Computed values

α-BaZn2As2(001) surface by RPBE (remark: on (001), next to As, Ba and Zn) -> energy of H2's fragments side by side in RPBE -0.01 eV
Zr5Sb3N(10-10) surface in P63/mcm, no. 193 by RPBE (remark: on (10−10), next to Zr) -> energy of H2's fragments side by side in RPBE -0.86 eV
YPdAg(130) surface in Cmcm, no. 63 by RPBE (remark: on (130), next to Pd and Y) -> energy of H2's fragments side by side in RPBE -0.49 eV
bilayer Ruddlesden-Popper Sr3Mo2O7(001) surface by RPBE (remark: on (001), next to O and Sr) -> energy of H2's fragments side by side in RPBE 0.07 eV
NiGeAs(110) surface in Pmn21, no. 31 by RPBE (remark: on (110), next to As and Ni) -> energy of H2's fragments side by side in RPBE 0.64 eV
Pt9Zn2Sb(001) surface in P4/mmm, no. 123 by RPBE (remark: on (001), next to Pt) -> energy of H2's fragments side by side in RPBE -0.37 eV
Ca3Pd2AsP2(001) surface in Cmcm, no. 63 by RPBE (remark: on the CaPd side of (001), next to Ca and Pd) -> energy of H2's fragments side by side in RPBE -0.23 eV
orthorhombic Fe3B in Pnma, (011) surface by RPBE (remark: on (011), next to Fe) -> energy of H2's fragments side by side in RPBE -1.12 eV
one-dimensional long-period superstructure PdCu3 in P4/mmm, (117) surface by RPBE (remark: on (117), next to Cu and Pd) -> energy of H2's fragments side by side in RPBE -0.29 eV
W2AlSi3(0001) surface in P3112, no. 151 by RPBE (remark: on the WSi2 side of (0001), next to W) -> energy of H2's fragments side by side in RPBE -0.57 eV
AlB2-type ZrB2(0001) surface by RPBE (remark: on the Zr side of (0001), next to Zr) -> energy of H2's fragments side by side in RPBE -1.98 eV
MnIr5(001) surface in P2/m, no. 10 by RPBE (remark: on (001), next to Ir) -> energy of H2's fragments side by side in RPBE -0.43 eV